| crystal | space group | case | method | remark | result |
|---|---|---|---|---|---|
| Au₂GeSb | Pmmn, no. 59 | (100) surface plane, 12.5-Å-thick slab | HSE06 | doubtful: it includes the strain energy of another functional's geometry | γ_surf 0.6 J/m^2 |
| La-Ag-Cu compound La₂AgCu | Pmc2₁, no. 26 | (110) surface plane, 11.0-Å-thick slab | WC | - | electron work function 3.3 eV |
| In4AlP4Sb | Cm | (11-20) surface, 6.3 Å film | r²SCAN | - | CBM depth below vacuum 4.5 eV |
| 3R β-CuCNS | - | copper-site tungsten (W_Cu), 1 of 8 replaced | r2SCAN+rVV10 | - | net spin magnetisation per cell 1 Bohr magnetons; maximum atom-resolved spin moment 0.198 Bohr magnetons |